Formula  Symmetry  System  Theory  Remark  Surface energy [J/m2]
MnNbOF₅·4H₂O (010) surface  P2₁  -  r2SCAN+rVV10  -  0.2
AgAu<sub>7</sub>Al<sub>2</sub>  I4/mmm, no. 139  (103) facet  r2SCAN  -  0.9
ordered BeGe<sub>0.5</sub>Si<sub>0.5</sub>P<sub>2</sub>  I-4, no. 82  (211) facet  r2SCAN  -  1.3
BiIn2Se4I  Pnma  (001) surface  r2SCAN+rVV10  -  0.2
YTh<sub>2</sub>B<sub>6</sub>C<sub>3</sub>  P6/mmm, no. 191  (0001) facet  r2SCAN  -  2.2
Pr<sub>5</sub>Sn<sub>3</sub>  P6<sub>3</sub>/mcm, no. 193  (0001) facet, differently terminated  r2SCAN  -  0.9
stannite CZGSe  I-42m, no. 121  (112) facet  r2SCAN  -  0.5
V<sub>5</sub>Pt  C2/m, no. 12  (40-1) facet  r2SCAN  -  3.0
Mg<sub>3</sub>MnTe<sub>4</sub>  I-42m, no. 121  (103) facet  r2SCAN  -  0.5
ordered Zr<sub>0.75</sub>Ti<sub>0.25</sub>O<sub>2</sub>  I-42m, no. 121  (100) facet  r2SCAN  -  1.5
BaLa<sub>2</sub>O<sub>4</sub>  Fd-3m, no. 227  (100) facet, differently terminated  r2SCAN  may be polar  1.0
Rb2Te2  P-62m  (0001) surface  r2SCAN+rVV10  -  0.3
ordered In<sub>2</sub>Se<sub>0.5</sub>S<sub>2.5</sub>  Pmmn, no. 59  (111) facet  r2SCAN  -  0.3
In<sub>2</sub>AlAsS<sub>3</sub>  Cm, no. 8  (310) facet  r2SCAN+rVV10  -  0.6
LaZrTa3O11  C2  (110) surface  r2SCAN  -  1.4
CoAl2  Fd-3m  (331) surface, no spin  r2SCAN  -  2.0